Relaxed structures from a DFT study of these cases:
- P on C's site with added H near the interface of SiO2 on 4H-SiC(11-20)
- P on C's site near the interface of SiO2 on 4H-SiC(11-20)

They can include metastable forms and reference structures, such as a clean host or a free molecule. Learned potentials proposed many of the starting structures, and made any amorphous part.

A periodic cell (C79H5O57PSi106), relaxed in HSE06:
248
Lattice="10.6618 0 0 0 10.0772 0 0.455 0.5969 26.1351" pbc="T T T"
C 8.11 2.112 0.532
Si 2.813 0.152 0.618
C 2.837 2.074 0.582
C 4.563 7.075 0.646
C 6.426 9.521 0.63
Si 8.128 0.211 0.728
Si 4.583 5.185 0.712
C 10.066 7.22 0.745
Si 6.356 7.62 0.666
C 1.092 9.512 0.747
Si 1.036 2.635 0.769
Si 6.34 2.729 0.771
C 0.949 4.53 0.778
C 6.349 4.598 0.822
Si 9.937 5.352 0.787
Si 1.19 7.669 0.887
Si 9.035 2.728 2.134
Si 5.465 0.147 2.166
Si 0.143 0.171 2.218
Si 3.712 2.666 2.176
C 3.701 4.55 2.233
C 7.29 7.108 2.219
Si 3.737 7.712 2.236
Si 9.065 7.772 2.232
C 3.691 9.615 2.185
C 9.033 9.658 2.231
C 5.475 2.035 2.256
C 0.134 2.055 2.26
C 9.043 4.619 2.266
Si 1.93 5.161 2.282
Si 7.267 5.225 2.307
C 2.004 7.03 2.366
Si 2.82 0.168 3.732
C 2.811 2.059 3.728
C 8.151 2.089 3.714
C 6.378 9.616 3.72
Si 8.147 0.196 3.754
Si 1.031 2.68 3.785
Si 6.37 2.683 3.774
C 1.037 4.562 3.81
C 6.369 4.572 3.808
Si 4.599 5.2 3.768
Si 9.932 5.214 3.798
C 4.635 7.099 3.758
C 9.938 7.114 3.774
Si 1.057 7.72 3.813
Si 6.401 7.733 3.757
C 1.048 9.609 3.752
Si 0.156 0.17 5.293
Si 5.487 0.169 5.271
C 0.15 2.06 5.315
C 5.485 2.061 5.305
Si 3.707 2.685 5.274
Si 9.039 2.695 5.279
C 3.711 4.575 5.303
C 9.042 4.581 5.32
Si 1.938 5.205 5.325
Si 7.268 5.21 5.324
C 1.948 7.1 5.333
C 7.28 7.105 5.297
Si 3.724 7.726 5.285
Si 9.049 7.735 5.302
C 3.713 9.614 5.268
C 9.039 9.626 5.287
Si 2.826 0.171 6.804
Si 8.155 0.176 6.821
C 2.821 2.066 6.812
C 8.151 2.069 6.822
Si 1.044 2.689 6.846
Si 6.376 2.69 6.839
Si 4.607 5.209 6.834
Si 9.938 5.212 6.845
C 4.615 7.102 6.812
C 9.941 7.108 6.834
Si 6.386 7.731 6.825
C 1.049 9.619 6.829
C 6.381 9.619 6.811
C 1.05 4.578 6.856
C 6.38 4.578 6.853
Si 1.056 7.73 6.851
Si 3.713 2.694 8.347
Si 3.726 7.729 8.335
C 3.72 9.616 8.33
C 0.154 2.069 8.387
C 5.49 2.068 8.377
Si 9.043 2.693 8.365
C 3.722 4.581 8.371
C 9.049 4.581 8.374
Si 1.946 5.211 8.385
Si 7.276 5.213 8.379
C 1.951 7.107 8.38
C 7.275 7.107 8.362
Si 9.049 7.733 8.36
C 9.046 9.622 8.354
Si 5.495 10.25 8.351
Si 0.158 10.253 8.366
Si 2.821 10.262 9.847
C 2.815 2.064 9.861
C 8.158 2.07 9.907
Si 1.047 2.695 9.927
Si 6.382 2.693 9.919
C 1.061 4.581 9.921
C 6.393 4.585 9.921
Si 4.616 5.206 9.911
Si 9.949 5.212 9.899
C 4.62 7.104 9.865
C 9.95 7.104 9.879
Si 1.046 7.734 9.903
Si 6.399 7.734 9.9
C 1.053 9.625 9.899
C 6.389 9.621 9.888
Si 8.168 10.252 9.891
Si 3.647 7.784 11.301
Si 3.699 2.659 11.395
Si 9.056 2.698 11.439
C 3.719 4.529 11.425
C 9.073 4.585 11.435
C 1.923 7.108 11.438
C 7.336 7.112 11.419
Si 9.11 7.738 11.422
C 9.078 9.624 11.409
C 3.7 9.655 11.37
Si 5.499 10.261 11.419
C 5.49 2.071 11.462
C 10.823 2.083 11.494
Si 1.959 5.209 11.458
Si 7.294 5.212 11.451
Si 10.842 10.258 11.451
C 2.775 2.049 12.885
C 6.438 9.681 12.943
Si 8.198 10.244 12.942
Si 2.793 10.27 12.93
C 8.164 2.051 12.972
Si 6.408 2.673 13.015
C 6.44 4.543 13.004
C 1.118 4.625 13.028
Si 4.615 4.941 13.016
Si 9.989 5.233 12.95
C 9.998 7.113 12.962
Si 1.12 7.741 13.047
Si 6.573 7.811 12.966
C 1.053 9.619 12.997
Si 1.062 2.731 13.052
P 4.545 7.076 13.142
H 4.359 9.074 13.405
C 3.908 9.608 14.234
Si 3.614 2.511 14.444
Si 9.04 2.727 14.432
C 9.068 9.552 14.432
C 9.076 4.607 14.464
Si 7.323 5.298 14.491
C 7.357 7.164 14.515
Si 9.101 7.697 14.49
Si 10.777 10.205 14.522
Si 5.575 10.277 14.539
C 10.784 2.029 14.596
C 5.439 2.068 14.552
C 3.731 4.402 14.607
Si 2.031 5.311 14.589
C 1.98 7.195 14.657
Si 3.588 8.079 15.204
H 8.559 9.929 15.326
H 2.945 1.911 15.616
O 1 4.965 15.8
O 6.436 5.03 15.835
O 9.808 6.914 15.794
O 6.31 9.504 15.787
O 8.508 2.328 15.948
O 5.553 2.694 15.855
Si 10.072 5.287 15.897
O 4.887 7.329 15.918
O 0.596 9.476 15.901
O 0.383 2.407 15.992
Si 5.015 4.26 15.988
Si 6.416 7.861 15.99
Si 1.399 8.1 16.245
O 2.889 8.648 16.585
Si 9.732 2.79 16.938
O 9.636 4.412 17.199
O 4.346 4.567 17.41
O 7.126 7.54 17.414
O 0.979 7.306 17.601
O 9.728 2.072 18.351
Si 7.091 8.127 18.933
Si 4.433 4.298 18.993
O 5.628 8.811 19.044
Si 1.406 7.719 19.108
O 8.408 9.064 19.089
O 2.989 8.013 19.244
O 3.94 2.815 19.311
O 5.974 4.431 19.436
O 0.446 8.974 19.455
O 3.678 10.411 19.558
O 3.519 5.34 19.795
Si 4.197 8.926 19.785
Si 9.287 2.193 19.9
O 7.736 2.584 20.011
O 1.169 6.484 20.133
Si 9.667 9.316 20.091
Si 3.266 1.7 20.235
O 7.227 7.095 20.16
O 1.673 1.937 20.281
O 9.571 0.766 20.559
Si 6.814 3.741 20.631
O 10.166 3.248 20.742
Si 2.362 5.674 20.874
Si 0.965 2.929 21.34
O 7.697 4.873 21.345
O 9.599 8.469 21.445
O 4.433 8.6 21.354
O 1.762 4.318 21.48
Si 7.163 6.364 21.598
O 5.811 3.186 21.741
O 3.717 1.723 21.785
O 5.637 6.39 22.138
O 3.012 6.514 22.095
Si 4.364 7.355 22.378
Si 4.98 2.177 22.659
O 0.977 2.247 22.819
O 8.082 6.977 22.778
Si 8.929 8.343 22.888
O 5.874 0.905 23.027
O 7.924 9.544 23.231
O 4.402 7.909 23.892
Si 7.159 0.669 23.969
O 8.062 2.017 23.953
O 4.518 2.902 24.015
O 10.114 8.27 23.992
O 10.04 3.751 24.069
Si 0.852 3.105 24.181
O 2.214 3.996 24.358
O 7.602 4.552 24.458
Si 8.644 3.29 24.764
Si 3.641 3.658 25.119
Si 3.968 8.35 25.371
Si 10.31 8.978 25.422
O 6.469 10.503 25.436
O 4.326 5.082 25.533
Si 7.786 5.787 25.517
O 7.468 7.408 25.481
O 0.979 9.946 25.54
O 3.875 9.984 25.48
O 9.163 10.114 25.548
O 0.762 2.439 25.657
H 6.018 2.902 25.739
O 9.394 5.644 25.689
O 2.485 7.739 25.705
H 1.927 5.523 26.04

A periodic cell (C79H5O57PSi106, charge -1, net moment 1 μB), relaxed in HSE06:
248
Lattice="10.6618 0 0 0 10.0772 0 0.455 0.5969 26.1351" pbc="T T T"
C 8.109 2.119 0.531
Si 2.813 0.158 0.62
C 2.835 2.08 0.582
C 4.562 7.082 0.645
C 6.426 9.527 0.633
Si 8.127 0.218 0.731
Si 4.582 5.192 0.713
C 10.066 7.227 0.744
Si 6.356 7.627 0.668
C 1.091 9.518 0.746
Si 1.034 2.641 0.77
Si 6.339 2.735 0.772
C 0.948 4.537 0.776
C 6.348 4.605 0.821
Si 9.936 5.358 0.788
Si 1.19 7.675 0.888
Si 9.033 2.735 2.137
Si 0.143 0.178 2.22
Si 5.464 0.153 2.169
Si 3.71 2.672 2.179
C 3.7 4.557 2.231
C 7.289 7.114 2.218
Si 3.736 7.718 2.238
Si 9.065 7.778 2.235
C 3.69 9.621 2.183
C 9.033 9.664 2.23
C 5.473 2.042 2.254
C 0.132 2.062 2.259
C 9.042 4.626 2.264
Si 1.928 5.167 2.283
Si 7.266 5.231 2.308
C 2.003 7.037 2.364
Si 2.819 0.174 3.735
C 2.809 2.066 3.726
C 8.149 2.095 3.711
C 1.047 9.616 3.75
C 6.377 9.623 3.718
Si 8.146 0.203 3.756
Si 1.029 2.687 3.788
Si 6.368 2.689 3.776
C 1.036 4.569 3.808
C 6.368 4.579 3.805
Si 4.597 5.206 3.771
Si 9.931 5.22 3.8
C 4.634 7.105 3.755
C 9.937 7.121 3.772
Si 1.056 7.726 3.815
Si 6.4 7.739 3.759
Si 0.155 0.176 5.296
Si 5.486 0.175 5.274
C 0.148 2.066 5.311
C 5.483 2.068 5.301
Si 3.705 2.692 5.278
Si 9.038 2.701 5.282
C 3.709 4.582 5.298
C 9.04 4.588 5.316
Si 1.936 5.211 5.329
Si 7.266 5.215 5.327
C 1.946 7.106 5.33
C 7.279 7.111 5.294
Si 3.722 7.732 5.288
Si 9.048 7.741 5.304
C 3.712 9.62 5.264
C 9.037 9.632 5.283
Si 2.825 0.178 6.807
Si 8.153 0.182 6.824
C 2.819 2.072 6.808
C 8.149 2.075 6.818
Si 1.041 2.697 6.85
Si 6.373 2.696 6.842
C 6.378 4.585 6.849
Si 4.604 5.215 6.838
Si 9.937 5.217 6.848
C 4.613 7.108 6.809
C 9.94 7.114 6.829
Si 6.384 7.736 6.828
C 1.048 9.625 6.825
C 6.379 9.624 6.807
C 1.048 4.585 6.853
Si 1.055 7.736 6.854
Si 3.723 7.733 8.34
C 3.719 9.623 8.325
C 9.045 9.627 8.348
C 0.153 2.077 8.383
C 5.487 2.074 8.372
Si 3.709 2.703 8.352
Si 9.042 2.701 8.368
C 3.718 4.588 8.364
C 9.048 4.587 8.369
Si 1.94 5.215 8.398
Si 7.274 5.218 8.383
C 1.949 7.112 8.374
C 7.274 7.112 8.357
Si 9.047 7.738 8.362
Si 0.157 10.262 8.369
Si 5.492 10.256 8.352
Si 2.819 10.274 9.849
C 2.813 2.074 9.86
C 8.153 2.074 9.9
Si 1.046 2.714 9.934
Si 6.378 2.7 9.921
C 1.065 4.596 9.929
C 6.387 4.591 9.91
Si 4.611 5.205 9.914
Si 9.953 5.216 9.904
C 4.617 7.105 9.861
C 9.946 7.11 9.873
Si 1.044 7.739 9.904
Si 6.394 7.738 9.9
C 1.052 9.63 9.89
C 6.389 9.625 9.879
Si 8.166 10.257 9.892
Si 3.643 7.795 11.302
Si 3.705 2.67 11.403
Si 9.05 2.706 11.438
C 3.735 4.531 11.415
C 9.047 4.589 11.418
C 1.915 7.125 11.432
C 7.329 7.115 11.412
Si 9.103 7.738 11.42
C 9.076 9.626 11.404
C 3.712 9.656 11.351
Si 5.5 10.264 11.416
Si 10.842 10.259 11.448
C 5.49 2.071 11.455
C 10.813 2.074 11.478
Si 1.981 5.226 11.522
Si 7.271 5.214 11.458
C 2.777 2.029 12.883
Si 9.966 5.217 12.937
C 6.452 9.695 12.919
Si 2.825 10.234 12.922
Si 8.201 10.264 12.939
C 8.158 2.069 12.971
Si 1.05 2.713 13.042
Si 6.389 2.697 13.013
C 1.043 4.569 12.996
C 6.4 4.57 13.001
C 9.988 7.106 12.951
Si 6.585 7.842 12.96
C 1.057 9.624 12.989
Si 4.53 5.032 13.057
H 2.894 5.871 13.112
Si 1.112 7.749 13.05
P 4.555 7.198 13.165
C 3.884 9.617 14.277
Si 3.611 2.51 14.444
Si 9.039 2.74 14.43
C 9.071 9.552 14.42
C 5.433 2.042 14.54
C 9.063 4.616 14.46
Si 2.078 5.35 14.454
Si 7.308 5.298 14.482
C 7.354 7.165 14.511
Si 9.098 7.694 14.48
Si 5.566 10.245 14.493
Si 10.78 10.208 14.519
C 10.778 2.025 14.59
C 3.752 4.372 14.642
C 1.947 7.241 14.674
Si 3.574 8.092 15.208
H 8.564 9.928 15.315
H 2.944 1.896 15.613
O 1.032 4.988 15.711
O 6.439 5.014 15.839
O 9.814 6.924 15.785
O 6.313 9.5 15.761
O 5.587 2.65 15.851
Si 10.12 5.297 15.855
O 4.879 7.335 15.927
O 0.591 9.511 15.92
O 8.522 2.346 15.957
O 0.401 2.407 15.982
Si 5.03 4.215 15.983
Si 6.408 7.863 15.974
Si 1.389 8.123 16.242
O 2.886 8.65 16.611
Si 9.761 2.814 16.922
O 9.695 4.434 17.18
O 4.379 4.529 17.42
O 7.119 7.552 17.41
O 0.964 7.33 17.608
O 9.744 2.102 18.347
Si 7.099 8.133 18.922
Si 4.448 4.293 18.995
Si 1.413 7.728 19.102
O 5.641 8.828 19.061
O 8.422 9.064 19.089
O 3.981 2.806 19.343
O 3.002 8 19.259
O 5.979 4.456 19.469
O 0.47 8.993 19.477
O 3.662 10.405 19.57
O 3.51 5.325 19.789
Si 4.203 8.926 19.786
Si 9.295 2.209 19.886
O 7.743 2.596 20.015
O 1.171 6.495 20.135
Si 9.68 9.329 20.085
Si 3.273 1.7 20.245
O 7.236 7.1 20.156
O 1.683 1.958 20.284
O 9.576 0.781 20.548
Si 6.823 3.749 20.644
O 10.167 3.259 20.747
Si 2.363 5.681 20.867
Si 0.967 2.944 21.341
O 7.707 4.879 21.361
O 9.606 8.49 21.447
O 4.44 8.609 21.36
O 1.757 4.335 21.494
Si 7.17 6.374 21.593
O 3.719 1.719 21.798
O 5.827 3.183 21.757
O 5.647 6.4 22.14
O 3.022 6.517 22.089
Si 4.37 7.361 22.376
Si 4.983 2.179 22.666
O 0.978 2.255 22.819
O 8.089 6.989 22.773
Si 8.934 8.355 22.885
O 5.873 0.905 23.036
O 7.928 9.552 23.234
O 4.402 7.912 23.893
Si 7.162 0.676 23.974
O 8.062 2.025 23.954
O 4.517 2.905 24.02
O 10.116 8.279 23.993
O 10.04 3.758 24.07
Si 0.853 3.113 24.18
O 2.215 4.003 24.358
O 7.603 4.559 24.458
Si 8.644 3.298 24.767
Si 3.64 3.663 25.122
Si 3.968 8.355 25.371
Si 10.309 8.985 25.424
O 6.47 10.51 25.439
O 4.326 5.088 25.532
Si 7.786 5.795 25.518
O 7.466 7.415 25.48
O 0.977 9.954 25.539
O 3.874 9.99 25.479
O 9.161 10.121 25.548
O 0.762 2.446 25.655
H 6.019 2.912 25.738
O 9.393 5.653 25.688
O 2.483 7.747 25.703
H 1.926 5.53 26.039

A periodic cell (C79H5O57PSi106, charge -2), relaxed in HSE06:
248
Lattice="10.6618 0 0 0 10.0772 0 0.455 0.5969 26.1351" pbc="T T T"
C 8.107 2.12 0.532
Si 2.812 0.157 0.621
C 2.834 2.08 0.581
C 4.561 7.082 0.643
C 6.424 9.528 0.635
Si 8.126 0.218 0.734
Si 4.581 5.192 0.715
C 10.065 7.227 0.744
Si 6.355 7.627 0.67
C 1.09 9.519 0.746
Si 1.032 2.641 0.771
Si 6.337 2.736 0.775
C 0.947 4.538 0.776
C 6.348 4.606 0.822
Si 9.934 5.359 0.791
Si 1.189 7.676 0.89
Si 9.033 2.735 2.141
Si 0.142 0.178 2.223
Si 5.464 0.153 2.173
Si 3.709 2.673 2.181
C 3.7 4.557 2.23
C 7.289 7.115 2.217
Si 3.736 7.718 2.24
Si 9.064 7.778 2.238
C 3.689 9.622 2.182
C 9.032 9.665 2.231
C 5.473 2.042 2.253
C 0.132 2.062 2.258
C 9.042 4.627 2.265
Si 1.928 5.167 2.286
Si 7.265 5.232 2.312
C 2.002 7.037 2.363
Si 2.818 0.174 3.738
C 2.809 2.066 3.725
C 8.149 2.095 3.71
C 1.047 9.616 3.749
C 6.376 9.623 3.718
Si 8.146 0.203 3.761
Si 1.029 2.687 3.792
Si 6.367 2.689 3.78
C 1.036 4.569 3.807
C 6.368 4.579 3.804
Si 4.597 5.206 3.774
Si 9.931 5.22 3.804
C 4.634 7.106 3.753
C 9.938 7.121 3.771
Si 1.057 7.726 3.818
Si 6.4 7.739 3.763
Si 0.156 0.176 5.301
Si 5.486 0.175 5.28
C 0.148 2.067 5.311
C 5.483 2.068 5.301
Si 3.705 2.692 5.283
Si 9.038 2.701 5.288
C 3.71 4.582 5.297
C 9.041 4.588 5.315
Si 1.937 5.211 5.334
Si 7.266 5.215 5.332
C 1.947 7.107 5.328
C 7.279 7.111 5.292
Si 3.723 7.732 5.293
Si 9.049 7.741 5.309
C 3.712 9.621 5.263
C 9.037 9.633 5.283
Si 2.825 0.178 6.814
Si 8.154 0.182 6.831
C 2.819 2.072 6.807
C 8.149 2.075 6.817
Si 6.374 2.696 6.848
C 6.379 4.585 6.847
Si 4.605 5.215 6.843
C 4.614 7.108 6.807
C 9.942 7.114 6.827
Si 6.385 7.736 6.833
C 1.048 9.625 6.824
C 6.38 9.624 6.806
Si 1.042 2.697 6.856
C 1.05 4.585 6.852
Si 9.939 5.217 6.854
Si 1.056 7.736 6.86
Si 3.725 7.734 8.348
C 3.719 9.623 8.324
C 9.046 9.627 8.348
C 0.155 2.078 8.382
C 5.488 2.073 8.371
Si 3.71 2.701 8.36
Si 9.044 2.7 8.375
C 3.72 4.587 8.36
C 9.051 4.587 8.367
Si 1.943 5.214 8.407
Si 7.277 5.218 8.389
C 1.951 7.112 8.371
C 7.275 7.112 8.354
Si 9.048 7.738 8.368
Si 0.159 10.262 8.377
Si 5.492 10.255 8.362
C 2.814 2.069 9.858
C 8.154 2.073 9.899
Si 1.052 2.714 9.942
Si 6.377 2.698 9.929
C 1.072 4.596 9.932
C 6.391 4.589 9.907
Si 4.613 5.207 9.918
Si 9.961 5.215 9.909
C 4.618 7.105 9.86
C 9.949 7.11 9.869
Si 1.047 7.74 9.91
Si 6.392 7.738 9.906
C 1.053 9.63 9.888
C 6.389 9.625 9.879
Si 2.822 10.268 9.867
Si 8.165 10.255 9.901
Si 3.651 7.798 11.323
Si 3.704 2.664 11.413
Si 9.055 2.703 11.442
C 3.742 4.521 11.404
C 9.052 4.587 11.413
C 1.916 7.129 11.427
C 7.331 7.117 11.407
Si 9.102 7.739 11.422
C 9.079 9.627 11.404
C 3.708 9.656 11.359
Si 5.494 10.257 11.433
C 5.493 2.069 11.455
C 10.816 2.074 11.476
Si 1.998 5.234 11.546
Si 7.278 5.218 11.458
Si 10.849 10.258 11.457
C 2.777 2.035 12.88
Si 9.971 5.217 12.935
C 9.989 7.104 12.944
C 6.446 9.695 12.928
Si 8.192 10.255 12.946
C 8.164 2.063 12.969
Si 1.061 2.711 13.045
Si 6.396 2.696 13.018
C 1.04 4.566 12.998
C 6.424 4.564 12.993
Si 4.563 5.025 13.034
Si 1.114 7.757 13.05
Si 6.564 7.844 12.959
C 1.062 9.627 12.987
Si 2.854 10.231 12.99
H 2.881 5.876 13.078
P 4.545 7.168 13.177
Si 9.044 2.734 14.427
Si 2.093 5.36 14.445
C 9.081 9.551 14.421
C 3.813 9.737 14.387
C 5.441 2.061 14.532
Si 3.608 2.49 14.457
C 9.068 4.612 14.458
Si 7.313 5.305 14.479
C 7.357 7.17 14.503
Si 9.098 7.696 14.472
Si 10.797 10.198 14.524
Si 5.49 10.255 14.504
C 10.782 2.018 14.592
C 3.764 4.383 14.611
C 1.944 7.249 14.664
Si 3.573 8.162 15.197
H 8.564 9.921 15.312
H 2.905 2.041 15.667
O 1.044 4.993 15.71
O 6.328 9.524 15.745
O 5.596 2.669 15.85
O 6.44 5.028 15.835
Si 10.13 5.297 15.845
O 9.811 6.92 15.777
O 4.881 7.377 15.923
O 0.593 9.494 15.929
O 0.403 2.407 15.986
O 8.523 2.351 15.959
Si 5.027 4.229 15.955
Si 6.405 7.894 15.952
Si 1.381 8.092 16.24
O 2.869 8.559 16.668
Si 9.764 2.821 16.914
O 9.703 4.439 17.179
O 4.378 4.54 17.405
O 7.121 7.574 17.398
O 0.912 7.314 17.618
O 9.744 2.114 18.347
Si 7.09 8.143 18.904
Si 4.439 4.3 18.972
Si 1.389 7.723 19.093
O 5.626 8.823 19.068
O 8.404 9.087 19.099
O 3.982 2.811 19.336
O 2.976 7.991 19.293
O 5.965 4.467 19.472
O 0.459 8.997 19.483
O 3.646 10.406 19.562
O 3.495 5.322 19.778
Si 4.185 8.926 19.78
Si 9.292 2.221 19.88
O 7.739 2.607 20.015
O 1.149 6.494 20.142
O 7.239 7.108 20.142
Si 9.67 9.343 20.082
Si 3.269 1.706 20.231
O 1.68 1.969 20.282
O 9.573 0.795 20.551
Si 6.815 3.758 20.637
O 10.162 3.268 20.752
Si 2.354 5.689 20.857
Si 0.964 2.953 21.337
O 7.699 4.888 21.358
O 9.597 8.508 21.45
O 4.429 8.627 21.362
O 1.755 4.342 21.499
Si 7.166 6.386 21.577
O 3.719 1.723 21.787
O 5.83 3.189 21.761
O 5.643 6.415 22.129
O 3.02 6.521 22.081
Si 4.363 7.372 22.367
Si 4.978 2.184 22.659
O 0.978 2.261 22.817
O 8.082 6.995 22.766
Si 8.926 8.361 22.883
O 5.867 0.91 23.039
O 7.918 9.554 23.242
O 4.396 7.911 23.891
Si 7.155 0.681 23.976
O 8.058 2.028 23.956
O 4.509 2.908 24.015
O 10.107 8.282 23.994
O 10.038 3.759 24.072
Si 0.852 3.116 24.179
O 2.212 4.008 24.36
O 7.604 4.562 24.458
Si 8.642 3.299 24.77
Si 3.638 3.665 25.122
Si 3.966 8.354 25.369
Si 10.306 8.986 25.425
O 6.466 10.515 25.442
O 4.327 5.088 25.531
Si 7.785 5.796 25.521
O 7.465 7.416 25.48
O 0.975 9.954 25.538
O 3.871 9.99 25.477
O 9.16 10.123 25.55
O 0.763 2.447 25.653
H 6.019 2.917 25.737
O 9.393 5.655 25.688
O 2.481 7.748 25.702
H 1.924 5.531 26.039

A periodic cell (C79H4O57PSi106, charge +1), relaxed in r2SCAN:
247
Lattice="10.6618 0 0 0 10.0772 0 0.455 0.5969 26.1351" pbc="T T T"
C 8.101 2.133 0.504
Si 2.804 0.18 0.602
C 2.822 2.101 0.571
C 4.55 7.1 0.636
C 6.419 9.539 0.617
Si 8.118 0.234 0.702
Si 6.329 2.748 0.747
Si 4.57 5.208 0.69
C 10.048 7.245 0.731
Si 6.343 7.645 0.652
C 1.085 9.539 0.742
Si 1.02 2.661 0.757
C 0.935 4.556 0.76
C 6.338 4.619 0.793
Si 9.922 5.377 0.761
Si 1.173 7.695 0.874
Si 5.449 0.177 2.148
Si 9.021 2.757 2.114
Si 0.127 0.201 2.206
C 5.462 2.065 2.24
Si 3.699 2.696 2.164
C 3.686 4.58 2.219
C 9.027 4.648 2.247
C 7.269 7.133 2.212
Si 3.719 7.739 2.229
Si 9.045 7.798 2.219
C 3.676 9.643 2.176
C 9.017 9.685 2.215
C 0.119 2.085 2.251
Si 1.913 5.191 2.266
Si 7.249 5.25 2.286
C 1.984 7.061 2.357
Si 2.802 0.199 3.722
Si 8.13 0.226 3.739
C 2.796 2.091 3.723
C 8.135 2.119 3.703
Si 6.379 7.763 3.749
C 1.03 9.64 3.746
C 6.36 9.646 3.712
Si 1.014 2.713 3.775
Si 6.353 2.713 3.76
C 1.018 4.594 3.8
C 6.35 4.603 3.796
Si 4.579 5.231 3.76
Si 9.911 5.244 3.783
C 4.612 7.13 3.76
C 9.915 7.145 3.77
Si 1.036 7.751 3.803
Si 0.137 0.203 5.284
Si 5.468 0.201 5.262
C 0.131 2.094 5.31
C 5.466 2.094 5.297
Si 3.688 2.719 5.27
Si 9.02 2.728 5.268
C 3.69 4.609 5.304
C 9.02 4.614 5.314
Si 1.915 5.238 5.317
Si 7.244 5.243 5.314
C 1.922 7.133 5.331
C 7.253 7.138 5.301
Si 3.699 7.759 5.287
Si 9.024 7.768 5.297
C 3.693 9.647 5.268
C 9.018 9.659 5.282
Si 2.805 0.207 6.801
Si 8.134 0.211 6.816
C 2.801 2.103 6.818
C 8.13 2.104 6.82
Si 1.022 2.725 6.84
Si 6.354 2.725 6.827
Si 4.581 5.246 6.838
Si 9.911 5.247 6.84
C 4.585 7.139 6.832
C 9.912 7.144 6.841
Si 1.028 7.766 6.844
Si 6.358 7.766 6.828
C 1.027 9.654 6.827
C 6.359 9.653 6.814
C 1.025 4.613 6.856
C 6.354 4.614 6.853
Si 5.473 0.21 8.348
C 3.697 9.658 8.341
Si 10.798 0.213 8.36
C 5.467 2.106 8.373
C 10.794 2.106 8.388
Si 3.689 2.736 8.352
Si 9.02 2.729 8.36
C 3.693 4.622 8.39
C 9.02 4.617 8.378
Si 1.913 5.248 8.384
Si 7.246 5.25 8.376
C 1.914 7.144 8.383
C 7.24 7.144 8.381
Si 3.69 7.769 8.352
Si 9.015 7.771 8.365
C 9.023 9.658 8.36
Si 2.798 0.239 9.851
C 2.793 2.125 9.886
C 8.134 2.107 9.912
Si 1.017 2.736 9.927
Si 6.359 2.729 9.901
C 1.024 4.619 9.928
C 6.359 4.622 9.929
Si 4.582 5.245 9.931
Si 9.911 5.253 9.902
C 4.588 7.139 9.912
C 9.896 7.145 9.905
Si 1.004 7.772 9.898
Si 6.363 7.774 9.917
C 1.032 9.665 9.896
C 6.371 9.658 9.897
Si 8.151 10.288 9.897
Si 3.598 7.843 11.317
C 5.461 2.107 11.443
Si 3.678 2.705 11.432
Si 9.028 2.736 11.441
C 9.029 4.624 11.45
Si 7.251 5.266 11.445
C 1.879 7.141 11.423
C 3.688 9.698 11.361
C 9.061 9.66 11.43
Si 5.485 10.293 11.416
Si 10.828 10.286 11.445
C 10.795 2.111 11.5
C 3.694 4.615 11.493
Si 1.917 5.25 11.46
C 7.25 7.156 11.48
Si 9.053 7.774 11.456
C 2.763 2.011 12.924
Si 2.811 10.185 12.948
C 8.119 2.107 12.984
Si 6.351 2.737 12.96
C 1.094 4.63 13.035
C 6.347 4.634 13.015
Si 9.97 5.254 12.956
C 9.95 7.134 12.992
Si 1.086 7.752 13.033
Si 6.455 7.864 13.036
C 1.035 9.629 12.981
C 6.473 9.721 12.959
Si 8.21 10.289 12.967
Si 1.039 2.73 13.056
Si 4.515 5.143 13.109
P 4.269 7.492 13.391
C 3.961 9.304 14.16
Si 3.562 2.575 14.442
Si 9.019 2.727 14.447
Si 7.368 5.291 14.389
Si 5.513 10.348 14.401
C 5.371 2.135 14.453
C 9.067 4.604 14.486
C 7.337 7.147 14.542
C 2.055 7.188 14.526
Si 9.087 7.722 14.541
C 9.063 9.578 14.489
Si 10.8 10.205 14.522
C 10.763 2.03 14.597
Si 1.981 5.357 14.594
C 3.679 4.457 14.653
H 8.56 9.965 15.386
H 2.987 1.962 15.666
O 5.683 2.816 15.722
O 0.974 4.992 15.818
O 0.78 9.461 15.82
O 6.367 5.235 15.873
Si 10.051 5.306 15.936
O 9.744 6.919 15.854
Si 4.343 8.874 15.917
O 8.483 2.333 15.962
O 0.369 2.41 16.014
Si 4.944 4.266 15.999
O 5.707 9.814 15.976
Si 1.745 8.175 16.114
Si 6.488 6.956 16.166
O 4.932 7.363 16.187
O 3.036 8.998 16.796
Si 9.711 2.782 16.961
O 9.606 4.409 17.222
O 1.308 7.283 17.412
O 4.401 4.54 17.461
O 7.227 7.149 17.566
O 9.688 2.036 18.354
O 5.678 8.67 18.944
Si 4.539 4.213 19.047
Si 1.52 7.605 18.992
Si 7.134 7.955 19
O 8.448 8.895 19.059
O 3.971 2.748 19.309
O 3.077 7.941 19.27
O 0.467 8.782 19.348
O 6.109 4.289 19.398
O 3.814 10.339 19.577
Si 4.299 8.837 19.796
Si 9.328 2.075 19.932
O 3.708 5.296 19.873
O 1.274 6.318 19.954
Si 9.726 9.159 20.048
Si 3.317 1.614 20.242
O 7.777 2.429 20.156
O 1.716 1.819 20.267
O 7.189 7.03 20.299
O 9.671 0.62 20.492
O 10.219 3.142 20.742
Si 6.872 3.645 20.684
Si 2.439 5.601 20.839
Si 1.029 2.84 21.327
O 4.597 8.487 21.34
O 1.846 4.228 21.416
O 7.737 4.789 21.406
O 9.632 8.333 21.417
O 5.764 3.178 21.733
Si 7.167 6.261 21.723
O 3.719 1.659 21.801
O 3.003 6.507 22.061
O 5.642 6.255 22.272
Si 4.391 7.28 22.404
Si 4.977 2.144 22.673
O 1.014 2.203 22.823
O 8.107 6.925 22.855
Si 8.957 8.303 22.875
O 5.896 0.878 22.993
O 7.963 9.533 23.164
Si 7.189 0.647 23.934
O 8.065 2.018 23.911
O 4.385 7.91 23.885
O 4.51 2.874 24.021
O 10.04 3.751 24.017
O 10.143 8.277 23.975
Si 0.853 3.103 24.16
O 2.212 4.006 24.324
O 7.594 4.561 24.424
Si 8.641 3.298 24.724
Si 3.632 3.67 25.104
Si 3.956 8.372 25.362
Si 10.305 9 25.404
O 6.466 10.489 25.392
O 4.318 5.101 25.505
Si 7.777 5.809 25.482
O 7.46 7.437 25.464
O 0.969 9.977 25.516
O 3.866 10.01 25.46
O 9.146 10.131 25.514
O 0.745 2.461 25.647
H 6.009 2.903 25.722
O 9.388 5.664 25.653
O 2.47 7.761 25.693
H 1.916 5.546 26.022
